With r2SCAN, we obtain for SrNi4C2 in Cmmm (remark: metallic, and in good metals electrons carry most of the heat) a Pugh's ductility index (B/G) of 1.83, a longitudinal elastic wave velocity (vl) of 5.48 km s⁻¹, a transverse sound velocity of 3.08 km s⁻¹, a mean acoustic wave velocity of 3.43 km s⁻¹, a characteristic Debye temperature Θ of 443 K and a glass limit of κ_lat of 1.2 W/(m·K).
With r2SCAN, we obtain for zirconium oxide (Zr₂O) in Pnnm (remark: metallic, and in good metals electrons carry most of the heat) a κe (Wiedemann–Franz, 300 K) of 21 W/(m·K), a Pugh's ductility index (B/G) of 1.61, a longitudinal elastic wave velocity (vl) of 6.60 km s⁻¹, a transverse sound velocity of 3.85 km s⁻¹, a mean acoustic wave velocity of 4.27 km s⁻¹, a characteristic Debye temperature Θ of 505 K and a glass limit of κ_lat of 1.3 W/(m·K).
Calculations on MnGe3Br8 in R-3m with r2SCAN + spin-orbit coupling yield a magnetocrystalline anisotropy constant of 0.0043 MJ/m³ and a magnetic anisotropy energy (MAE) of 0.0093 meV per magnetic atom.
With r2SCAN, we obtain for Mn₃Se₂S₂ in P-1 an electron occupation of the 3d subshell per manganese atom of 5.3, an occupied Mn 3d band center relative to the Fermi level of -3.28 eV, an electron occupation of the 4p subshell per selenium atom of 4.8, an occupied Se 4p band center relative to the Fermi level of -3.13 eV, an electron occupation of the 3p subshell per sulfur atom of 4.9 and an occupied S 3p band center relative to the Fermi level of -3.42 eV.
Calculations on Cs₂Mg(H₂P₂O₇)₂·2H₂O in P-1 with r2SCAN yield a single-crystal elastic constant C45 of 1.8 GPa, a single-crystal elastic constant C46 of 1.0 GPa and a single-crystal elastic constant C56 of 1.5 GPa.
Calculations on Ag3OsF8 in P2 with r2SCAN+rVV10 yield an electron density-of-states effective mass of 20 m0, an effective density of states in the conduction band at 300 K of 2.2e+21 cm^-3, an energy of the next same-spin conduction band above the lowest conduction band of 0.06 eV, a hole effective mass mh* of 1.3 m0, a hole density-of-states effective mass of 2.3 m0 and an effective DOS Nv (T = 300 K) of 8.8e+19 cm^-3.
Calculations on Rb2K3AgBr6 in C2/m with r2SCAN+rVV10 yield a distance to the convex hull of 46 meV per atom, a crystal binding energy relative to isolated atoms of 3.06 eV/atom and a crystal density of 3.51 g/cm^3.
With r2SCAN, we obtain for cesium thallium fluoride (CsTl₃F₆) in P2₁/c an E_f of -2.2 eV/atom.
With r2SCAN, we obtain for CoSbTe in P2/m (remark: metallic, and in good metals electrons carry most of the heat) a Pugh's ductility index (B/G) of 1.46, a longitudinal elastic wave velocity (vl) of 4.74 km s⁻¹, a transverse sound velocity of 2.84 km s⁻¹, a mean acoustic wave velocity of 3.14 km s⁻¹, a characteristic Debye temperature Θ of 339 K and a glass limit of κ_lat of 0.76 W/(m·K).
With r2SCAN, we obtain for scandium niobium ruthenium silicide (Sc₂NbRu₅Si₂) in P4/mbm a L* of 78, a CIELAB a* of -2, a CIELAB yellow-blue coordinate b* of 1 and a CIELAB chroma C* of 2.
Calculations on nickel indium tin oxide (Ni₂InSnO₆) in R3 with r2SCAN+U yield a magnetic moment of 0.3 μ_B/atom.
Calculations on BiNbSe in C2/m with r2SCAN yield an average Bader volume per Bi atom of 31.5 Å^3, an average Bader volume per Nb atom of 15.7 Å^3 and an average Bader volume per Se atom of 25.0 Å^3.
With r2SCAN, we obtain for intermetallic Sc₃NiGa₃ in C2/m a volume-specific absorption cross-section σ_abs/V of a small sphere in H₂O (400–700 nm) of 20 μm²/μm³ and a volume-specific absorption cross-section σ_abs/V of a small sphere in H₂O (700–1350 nm) of 5.9 μm²/μm³.
With r2SCAN, we obtain for KOCN in R3m a magnitude of the N quadrupole coupling constant of 0.614 MHz and a position of the highest-frequency peak in the nitrogen NQR spectrum of 0.461 MHz.
Calculations on Ra2VSe4 in P21/m with r2SCAN+rVV10 yield an average volume per atom of 32 Å^3/atom.
With r2SCAN, we obtain for Ti4Co2Ga5 in P2/m a B0 of 128 GPa.